Simulation summary

r2SCAN+rVV10 predicts that the clean Ir(111) surface with adsorbed CH3CO2H (coverage 0.98 × 10¹⁴ cm⁻², molecular state) has a shortest bond from adsorbate O to surface Ir of 2.14 Å, a largest change in C-O bond length on adsorption of -0.052 Å, a largest change in O-H bond length on adsorption of 0.036 Å and a largest change in C-C bond length on adsorption of -0.007 Å.